{"formula": "4H-SiC", "case": "Si on the C site neighboring Ti at the Si position, 4H, charge state -1, S = 1/2, C(k) and Si(k) sites, approx. Cs symmetry", "xc": "HSE06", "N↑ − N↓ summed over all C atoms [electrons]": 0.16, "N↑ − N↓ summed over all Si atoms [electrons]": 0.19, "N↑ − N↓ summed over all Ti atoms [electrons]": 0.65}